DFT results

Ti2Nb2MoN5 in Cm
functional: PET-OMAD-S (machine-learned potential)
frequency of the lowest Γ-point optical mode (negative values denote imaginary frequencies): 90.69 1/cm

Mg4SnS3Te2 in I4mm
functional: SevenNet-l3i5 (machine-learned potential)
frequency of the lowest Γ-point optical mode (negative values denote imaginary frequencies): -74.30 1/cm